Q: What does DFT (r2SCAN) give for an O atom (bonded to 1 Ga and 3 Zn; 3.77 Å from the defect) at interstitial H (charge -1; as H on metal; nearest metals In at 1.8 Å, Zn at 2.0 Å, In at 2.2 Å, In at 2.7 Å and Zn at 2.8 Å) in amorphous InGaZnO4 (remark: not checked against measurements; a learned potential made the glass; usually not the lowest form at this charge; without the cell's charged background, about 0.2 eV higher per unit of positive charge; with the core hole its sign may differ)?
A: The initial-state contribution to the O 1s binding energy shift from the average over O atoms in the defect-free film is -0.38 eV and the initial-state ΔBE(O 1s) vs. the same atom without the defect is -0.46 eV.